formula	case	theory	remark	²⁹Si isotropic hyperfine coupling constant [MHz]	anisotropic HF interaction constant b for ²⁹Si (defined by A∥ = a + 2b) [MHz]
beta-carborundum	carbon-hydrogen pair (C$_{Si}$–H$_{i}$), 3C polytype, charge 0, spin 1/2, about C3v symmetry, nucleus: Si with 4 C at 1.87 to 1.95 Å, 3.06 Å from the atom with the most spin, mean of 6 alike	r2SCAN on HSE06 geometries	the isotropic part lacks core polarization	-12.4	-1.96
diamond cubic elemental silicon	selenium-nickel pair (Se$_{Si}$–Ni$_{i}$), charge +1, spin 1/2, about Cs symmetry, nucleus: Si with 3 Si at 2.33 to 2.35 Å and 1 Se at 2.46 Å, 4.14 Å from the atom with the most spin	PBEsol on HSE06 geometries	probably depends on the cell's size; the isotropic part lacks core polarization	-13.7	-9.25